Computed values

monoclinic BaAgBiTe3 (barium silver bismuth telluride) (space group P21/m)
functional: HSE06
lattice constant a: 9.365 Å
lattice constant b: 4.565 Å
unit-cell edge length c: 10.05 Å
density: 6.657 g/cm3
mean nearest-neighbour (NN) spacing: 3.058 Å
β angle of the conventional unit cell: 103.7 deg

orthorhombic TiV3 intermetallic (space group Cmcm)
functional: r2SCAN
lattice constant a: 6.170 Å
lattice constant b: 8.728 Å
unit-cell edge length c: 4.229 Å
density: 5.854 g/cm3
mean nearest-neighbour (NN) spacing: 2.562 Å
minimum atomic pair distance r_min: 2.528 Å